DFT results

the oxygen vacancy with an added hydrogen atom near the interface of monoclinic HfO2(001) deposited on amorphous SiO2 (2.0 Å into the a-SiO2 from interface 1) was studied in r2SCAN meta-GGA (remark: one site in one model; this method missed its lab check), where its Si-H bond length, charge state +1 equals 1.462 Å, its harmonic Si-H bond-stretching frequency, q = +1 equals 2312 cm^-1, its anharmonic Si–H stretching frequency, charge state +1 equals 2241 cm^-1, its Si-D stretch frequency in the harmonic approximation, charge state +1 equals 1663 cm^-1 and its anharmonic Si-deuterium stretching vibrational frequency in the +1 charge state equals 1627 cm^-1.